Calculated properties

Crystal & Space group & System & Theory & Remark & Result \\
\hline
Ag2BeGeS4 & I-4, tetragonal & p-type carriers & r2SCAN + SOC & - & Seebeck coefficient S at room temperature and doping concentration 1e+18 cm⁻³ 721 μV K⁻¹; Seebeck coefficient S at room temperature and doping concentration 1e+19 cm⁻³ 523 μV K⁻¹; Seebeck coefficient S at room temperature and doping concentration 1e+20 cm⁻³ 329 μV K⁻¹; Seebeck coefficient S at room temperature and doping concentration 1e+21 cm⁻³ 152 μV K⁻¹ \\
SrSnV2O8 & C2/c, monoclinic & n-type carriers & r2SCAN + SOC & - & Seebeck coefficient S at room temperature and doping concentration 1e+18 cm⁻³ -714 μV K⁻¹; Seebeck coefficient S at room temperature and doping concentration 1e+19 cm⁻³ -516 μV K⁻¹; Seebeck coefficient S at room temperature and doping concentration 1e+20 cm⁻³ -319 μV K⁻¹; Seebeck coefficient S at room temperature and doping concentration 1e+21 cm⁻³ -132 μV K⁻¹ \\
SrBi2O4 & C2/m, monoclinic & n-type carriers & r2SCAN + SOC & - & Seebeck coefficient S at room temperature and doping concentration 1e+18 cm⁻³ -531 μV K⁻¹; Seebeck coefficient S at room temperature and doping concentration 1e+19 cm⁻³ -334 μV K⁻¹; Seebeck coefficient S at room temperature and doping concentration 1e+20 cm⁻³ -150 μV K⁻¹; Seebeck coefficient S at room temperature and doping concentration 1e+21 cm⁻³ -25 μV K⁻¹ \\
MgCd2Se2S & Cmc21 & holes & r2SCAN + SOC & - & Seebeck coefficient S at room temperature and doping concentration 1e+18 cm⁻³ 551 μV K⁻¹; Seebeck coefficient S at room temperature and doping concentration 1e+19 cm⁻³ 356 μV K⁻¹; Seebeck coefficient S at room temperature and doping concentration 1e+20 cm⁻³ 181 μV K⁻¹; Seebeck coefficient S at room temperature and doping concentration 1e+21 cm⁻³ 57 μV K⁻¹ \\
KLiSO4 & P31c & electrons & r2SCAN + SOC & - & Seebeck coefficient S at room temperature and doping concentration 1e+18 cm⁻³ -429 μV K⁻¹; Seebeck coefficient S at room temperature and doping concentration 1e+19 cm⁻³ -236 μV K⁻¹; Seebeck coefficient S at room temperature and doping concentration 1e+20 cm⁻³ -82 μV K⁻¹ \\
scandium sulfate & R-3c, rhombohedral & n-type carriers & r2SCAN + SOC & The electrons are so heavy that they may hop rather than move in bands, which the calculation assumes & Seebeck coefficient S at room temperature and doping concentration 1e+18 cm⁻³ -742 μV K⁻¹; Seebeck coefficient S at room temperature and doping concentration 1e+19 cm⁻³ -543 μV K⁻¹; Seebeck coefficient S at room temperature and doping concentration 1e+20 cm⁻³ -346 μV K⁻¹; Seebeck coefficient S at room temperature and doping concentration 1e+21 cm⁻³ -154 μV K⁻¹ \\
high-pressure clinoenstatite (magnesium metasilicate) & C2/c, monoclinic & p-type carriers & HSE06 + SOC & - & Seebeck coefficient S at room temperature and doping concentration 1e+18 cm⁻³ 699 μV K⁻¹; Seebeck coefficient S at room temperature and doping concentration 1e+19 cm⁻³ 501 μV K⁻¹; Seebeck coefficient S at room temperature and doping concentration 1e+20 cm⁻³ 306 μV K⁻¹; Seebeck coefficient S at room temperature and doping concentration 1e+21 cm⁻³ 133 μV K⁻¹ \\
potassium tetrachloropalladate(II) & P4/mmm, tetragonal & p-type carriers & HSE06 + SOC & - & Seebeck coefficient S at room temperature and doping concentration 1e+18 cm⁻³ 767 μV K⁻¹; Seebeck coefficient S at room temperature and doping concentration 1e+19 cm⁻³ 569 μV K⁻¹; Seebeck coefficient S at room temperature and doping concentration 1e+20 cm⁻³ 371 μV K⁻¹; Seebeck coefficient S at room temperature and doping concentration 1e+21 cm⁻³ 174 μV K⁻¹ \\
scheelite-type neodymium arsenate & - & n-type carriers & HSE & - & Seebeck coefficient S at room temperature and doping concentration 1e+18 cm⁻³ -480 μV K⁻¹; Seebeck coefficient S at room temperature and doping concentration 1e+19 cm⁻³ -301 μV K⁻¹; Seebeck coefficient S at room temperature and doping concentration 1e+20 cm⁻³ -194 μV K⁻¹; Seebeck coefficient S at room temperature and doping concentration 1e+21 cm⁻³ -89 μV K⁻¹ \\
Ca2NI & P6_3/mmc, hexagonal & n-type carriers & HSE06 + SOC & - & Seebeck coefficient S at room temperature and doping concentration 1e+18 cm⁻³ -555 μV K⁻¹; Seebeck coefficient S at room temperature and doping concentration 1e+19 cm⁻³ -358 μV K⁻¹; Seebeck coefficient S at room temperature and doping concentration 1e+20 cm⁻³ -175 μV K⁻¹; Seebeck coefficient S at room temperature and doping concentration 1e+21 cm⁻³ -50 μV K⁻¹ \\
BaWN3 & C2/m, monoclinic & p-type carriers & HSE06 + SOC & - & Seebeck coefficient S at room temperature and doping concentration 1e+18 cm⁻³ 695 μV K⁻¹; Seebeck coefficient S at room temperature and doping concentration 1e+19 cm⁻³ 497 μV K⁻¹; Seebeck coefficient S at room temperature and doping concentration 1e+20 cm⁻³ 307 μV K⁻¹; Seebeck coefficient S at room temperature and doping concentration 1e+21 cm⁻³ 150 μV K⁻¹ \\
AgCuZrTe3 & C2/m, monoclinic & n-type carriers & HSE06 + SOC & - & Seebeck coefficient S at room temperature and doping concentration 1e+18 cm⁻³ -575 μV K⁻¹; Seebeck coefficient S at room temperature and doping concentration 1e+19 cm⁻³ -376 μV K⁻¹; Seebeck coefficient S at room temperature and doping concentration 1e+20 cm⁻³ -180 μV K⁻¹; Seebeck coefficient S at room temperature and doping concentration 1e+21 cm⁻³ -21 μV K⁻¹ \\
SbS2 & C2/m & electrons & r2SCAN + SOC & - & Seebeck coefficient S at room temperature and doping concentration 1e+18 cm⁻³ -536 μV K⁻¹; Seebeck coefficient S at room temperature and doping concentration 1e+19 cm⁻³ -339 μV K⁻¹; Seebeck coefficient S at room temperature and doping concentration 1e+20 cm⁻³ -146 μV K⁻¹; Seebeck coefficient S at room temperature and doping concentration 1e+21 cm⁻³ -37 μV K⁻¹ \\
ordered Cd0.5Zn0.5Se0.5S0.5 & P3m1, trigonal & n-type carriers & HSE06 + SOC & - & Seebeck coefficient S at room temperature and doping concentration 1e+18 cm⁻³ -255 μV K⁻¹; Seebeck coefficient S at room temperature and doping concentration 1e+19 cm⁻³ -95 μV K⁻¹; Seebeck coefficient S at room temperature and doping concentration 1e+20 cm⁻³ -25 μV K⁻¹ \\
Ta2PtSe7 & C2/m & holes & HSE06 + SOC & - & Seebeck coefficient S at room temperature and doping concentration 1e+18 cm⁻³ -8 μV K⁻¹; Seebeck coefficient S at room temperature and doping concentration 1e+19 cm⁻³ -8 μV K⁻¹; Seebeck coefficient S at room temperature and doping concentration 1e+20 cm⁻³ -9 μV K⁻¹; Seebeck coefficient S at room temperature and doping concentration 1e+21 cm⁻³ 19 μV K⁻¹ \\
Nb2FePdSn2 & I-42d, tetragonal & p-type carriers & r2SCAN + SOC & The undoped crystal's own electrons and holes change the coefficient by 10 μV/K or more up to 10¹⁹ per cm³ at 600 K and up to 10²⁰ at 900 K, and the second set's often at heavier doping and lower temperature too. Those values, of which some even have their sign reversed, hang on the gap, and on giving electrons and holes the same relaxation time. HSE06 gives these bands a gap of 0.81 eV & Seebeck coefficient S at room temperature and doping concentration 1e+18 cm⁻³ 679 μV K⁻¹; Seebeck coefficient S at room temperature and doping concentration 1e+19 cm⁻³ 480 μV K⁻¹; Seebeck coefficient S at room temperature and doping concentration 1e+20 cm⁻³ 282 μV K⁻¹; Seebeck coefficient S at room temperature and doping concentration 1e+21 cm⁻³ 95 μV K⁻¹ \\
SrAuScSe3 & P2_1/m, monoclinic & p-type carriers & r2SCAN + SOC & The undoped crystal's own electrons and holes change the coefficient by 10 μV/K or more up to 10¹⁹ per cm³ at 300 K, up to 10²⁰ at 600 K and up to 10²⁰ at 900 K, and the second set's often at heavier doping and lower temperature too. Those values, of which some even have their sign reversed, hang on the gap, and on giving electrons and holes the same relaxation time. r2SCAN usually makes a gap too narrow. HSE06 gives these bands a gap of 0.50 eV & Seebeck coefficient S at room temperature and doping concentration 1e+18 cm⁻³ 22 μV K⁻¹; Seebeck coefficient S at room temperature and doping concentration 1e+19 cm⁻³ 151 μV K⁻¹; Seebeck coefficient S at room temperature and doping concentration 1e+20 cm⁻³ 97 μV K⁻¹; Seebeck coefficient S at room temperature and doping concentration 1e+21 cm⁻³ 12 μV K⁻¹ \\
magnesium niobate & C2/m, monoclinic & n-type carriers & r2SCAN + SOC & - & Seebeck coefficient S at room temperature and doping concentration 1e+18 cm⁻³ -740 μV K⁻¹; Seebeck coefficient S at room temperature and doping concentration 1e+19 cm⁻³ -542 μV K⁻¹; Seebeck coefficient S at room temperature and doping concentration 1e+20 cm⁻³ -346 μV K⁻¹; Seebeck coefficient S at room temperature and doping concentration 1e+21 cm⁻³ -166 μV K⁻¹ \\
ordered Ba0.75Sr0.25O & Pm-3m, cubic & n-type carriers & HSE06 + SOC & - & Seebeck coefficient S at room temperature and doping concentration 1e+18 cm⁻³ -517 μV K⁻¹; Seebeck coefficient S at room temperature and doping concentration 1e+19 cm⁻³ -320 μV K⁻¹; Seebeck coefficient S at room temperature and doping concentration 1e+20 cm⁻³ -140 μV K⁻¹; Seebeck coefficient S at room temperature and doping concentration 1e+21 cm⁻³ -36 μV K⁻¹ \\
ordered Cd0.5Zn0.5Se & Cm, monoclinic & p-type carriers & HSE06 + SOC & - & Seebeck coefficient S at room temperature and doping concentration 1e+18 cm⁻³ 459 μV K⁻¹; Seebeck coefficient S at room temperature and doping concentration 1e+19 cm⁻³ 273 μV K⁻¹; Seebeck coefficient S at room temperature and doping concentration 1e+20 cm⁻³ 130 μV K⁻¹; Seebeck coefficient S at room temperature and doping concentration 1e+21 cm⁻³ 44 μV K⁻¹ \\
rhombohedral NaAsF6 & R-3 & electrons & r2SCAN + SOC & - & Seebeck coefficient S at room temperature and doping concentration 1e+18 cm⁻³ -487 μV K⁻¹; Seebeck coefficient S at room temperature and doping concentration 1e+19 cm⁻³ -291 μV K⁻¹; Seebeck coefficient S at room temperature and doping concentration 1e+20 cm⁻³ -119 μV K⁻¹; Seebeck coefficient S at room temperature and doping concentration 1e+21 cm⁻³ -30 μV K⁻¹ \\
Cu2BeSiS4 & I-42m, tetragonal & p-type carriers & r2SCAN + SOC & - & Seebeck coefficient S at room temperature and doping concentration 1e+18 cm⁻³ 558 μV K⁻¹; Seebeck coefficient S at room temperature and doping concentration 1e+19 cm⁻³ 362 μV K⁻¹; Seebeck coefficient S at room temperature and doping concentration 1e+20 cm⁻³ 181 μV K⁻¹; Seebeck coefficient S at room temperature and doping concentration 1e+21 cm⁻³ 68 μV K⁻¹ \\
Ca2WO5 & C2, monoclinic & n-type carriers & HSE06 + SOC & - & Seebeck coefficient S at room temperature and doping concentration 1e+18 cm⁻³ -643 μV K⁻¹; Seebeck coefficient S at room temperature and doping concentration 1e+19 cm⁻³ -446 μV K⁻¹; Seebeck coefficient S at room temperature and doping concentration 1e+20 cm⁻³ -256 μV K⁻¹; Seebeck coefficient S at room temperature and doping concentration 1e+21 cm⁻³ -102 μV K⁻¹ \\
CuBe2GaS4 & I-42m & holes & HSE06 + SOC & - & Seebeck coefficient S at room temperature and doping concentration 1e+18 cm⁻³ 567 μV K⁻¹; Seebeck coefficient S at room temperature and doping concentration 1e+19 cm⁻³ 370 μV K⁻¹; Seebeck coefficient S at room temperature and doping concentration 1e+20 cm⁻³ 184 μV K⁻¹; Seebeck coefficient S at room temperature and doping concentration 1e+21 cm⁻³ 68 μV K⁻¹ \\
CuI & P-3m1 & holes & r2SCAN + SOC & - & Seebeck coefficient S at room temperature and doping concentration 1e+18 cm⁻³ 474 μV K⁻¹; Seebeck coefficient S at room temperature and doping concentration 1e+19 cm⁻³ 281 μV K⁻¹; Seebeck coefficient S at room temperature and doping concentration 1e+20 cm⁻³ 120 μV K⁻¹; Seebeck coefficient S at room temperature and doping concentration 1e+21 cm⁻³ 53 μV K⁻¹ \\
BaBi6O4(PO4)4 & P-1 & electrons & HSE06 + SOC & - & Seebeck coefficient S at room temperature and doping concentration 1e+18 cm⁻³ -683 μV K⁻¹; Seebeck coefficient S at room temperature and doping concentration 1e+19 cm⁻³ -484 μV K⁻¹; Seebeck coefficient S at room temperature and doping concentration 1e+20 cm⁻³ -286 μV K⁻¹; Seebeck coefficient S at room temperature and doping concentration 1e+21 cm⁻³ -89 μV K⁻¹ \\
orthorhombic SiSe2 & Ibam & holes & r2SCAN + SOC & - & Seebeck coefficient S at room temperature and doping concentration 1e+18 cm⁻³ 611 μV K⁻¹; Seebeck coefficient S at room temperature and doping concentration 1e+19 cm⁻³ 414 μV K⁻¹; Seebeck coefficient S at room temperature and doping concentration 1e+20 cm⁻³ 224 μV K⁻¹; Seebeck coefficient S at room temperature and doping concentration 1e+21 cm⁻³ 72 μV K⁻¹ \\
LaY3O6 & C2, monoclinic & n-type carriers & HSE06 + SOC & - & Seebeck coefficient S at room temperature and doping concentration 1e+18 cm⁻³ -419 μV K⁻¹; Seebeck coefficient S at room temperature and doping concentration 1e+19 cm⁻³ -228 μV K⁻¹; Seebeck coefficient S at room temperature and doping concentration 1e+20 cm⁻³ -77 μV K⁻¹; Seebeck coefficient S at room temperature and doping concentration 1e+21 cm⁻³ -10 μV K⁻¹ \\
MgHfF6 & R-3, rhombohedral & p-type carriers & HSE06 + SOC & The holes are so heavy that they may hop rather than move in bands, which the calculation assumes & Seebeck coefficient S at room temperature and doping concentration 1e+18 cm⁻³ 838 μV K⁻¹; Seebeck coefficient S at room temperature and doping concentration 1e+19 cm⁻³ 640 μV K⁻¹; Seebeck coefficient S at room temperature and doping concentration 1e+20 cm⁻³ 442 μV K⁻¹; Seebeck coefficient S at room temperature and doping concentration 1e+21 cm⁻³ 246 μV K⁻¹ \\
HP2-silicon disulfide & P2_1/c, monoclinic & n-type carriers & r2SCAN + SOC & - & Seebeck coefficient S at room temperature and doping concentration 1e+18 cm⁻³ -542 μV K⁻¹; Seebeck coefficient S at room temperature and doping concentration 1e+19 cm⁻³ -345 μV K⁻¹; Seebeck coefficient S at room temperature and doping concentration 1e+20 cm⁻³ -154 μV K⁻¹; Seebeck coefficient S at room temperature and doping concentration 1e+21 cm⁻³ -28 μV K⁻¹ \\
Cu2HgGeSe3S & Cm, monoclinic & n-type carriers & r2SCAN + SOC & The undoped crystal's own electrons and holes change the coefficient by 10 μV/K or more up to 10¹⁸ per cm³ at 300 K, up to 10¹⁹ at 600 K and up to 10¹⁹ at 900 K, and the second set's often at heavier doping and lower temperature too. Those values hang on the gap, and on giving electrons and holes the same relaxation time. r2SCAN usually makes a gap too narrow. HSE06 gives these bands a gap of 0.58 eV & Seebeck coefficient S at room temperature and doping concentration 1e+18 cm⁻³ -95 μV K⁻¹; Seebeck coefficient S at room temperature and doping concentration 1e+19 cm⁻³ -58 μV K⁻¹; Seebeck coefficient S at room temperature and doping concentration 1e+20 cm⁻³ -54 μV K⁻¹ \\
ordered CuInSe0.5S1.5 & C2, monoclinic & p-type carriers & r2SCAN + SOC & The undoped crystal's own electrons and holes change the coefficient by 10 μV/K or more up to 10¹⁹ per cm³ at 600 K and up to 10²⁰ at 900 K, and the second set's often at heavier doping and lower temperature too. Those values, of which some even have their sign reversed, hang on the gap, and on giving electrons and holes the same relaxation time. r2SCAN usually makes a gap too narrow. HSE06 gives these bands a gap of 1.09 eV & Seebeck coefficient S at room temperature and doping concentration 1e+18 cm⁻³ 562 μV K⁻¹; Seebeck coefficient S at room temperature and doping concentration 1e+19 cm⁻³ 374 μV K⁻¹; Seebeck coefficient S at room temperature and doping concentration 1e+20 cm⁻³ 206 μV K⁻¹; Seebeck coefficient S at room temperature and doping concentration 1e+21 cm⁻³ 78 μV K⁻¹ \\